First-principles data

1. Hg2Mg3S4Se (space group #160), (0001) plane strained biaxially by -2%: PW91 computed minimum vertical band gap 0.406 eV
2. Cd2SSe (space group #115), (001)-plane biaxial strain: +4.5%, cell clamped out of plane: PBE0@PBE computed minimum vertical band gap 2.079 eV
3. rhombohedral Bi2Se3 (space group R-3m): PBE0@PBE computed minimum vertical band gap 0.970 eV [experiment: band gap = 0.27 eV (tetradymite, 298 K)]
4. As2STe2 (space group #160): HSE06@PBE computed minimum vertical band gap 0.504 eV
5. PZO (space group #38), (001) plane strained biaxially by -1.2%: DFT-LDA computed minimum vertical band gap 2.741 eV
6. Si2CO6 (space group #21), at 2.5 GPa: DFT (PBEsol) computed minimum vertical band gap 6.067 eV
7. CdI2-type hafnium disulphide, (0001)-plane biaxial strain: +3%, cell clamped out of plane: GW (G₀W₀@PBE) computed minimum vertical band gap 2.934 eV
8. SnCSi2O8 (space group Imm2): HSE06@PBE computed minimum vertical band gap 4.389 eV